Sn at the [11̄0] Σ11 (113) symmetric tilt grain boundary in bcc Mo, solute coverage of one atom per 0.99 nm² by DFT-r2SCAN (remark: this method missed its lab check) → segregation energy at the most stable site, relative to a substitutional site in bulk Mo (negative = favorable segregation) -1.29 eV
Re at the Mo(110)/N-terminated wurtzite AlN(0001̄) coincidence interface, 1 solute per 0.84 nm², 6:5 surface unit cell match, twist angle 19.5°, AlN strain 1.4% and -0.6% by DFT-PBEsol (remark: not checked against measurements; an idealized interface, with no sites tried inside the AlN) → segregation energy at the most stable site, relative to a substitutional site in bulk Mo (negative = favorable segregation) -0.07 eV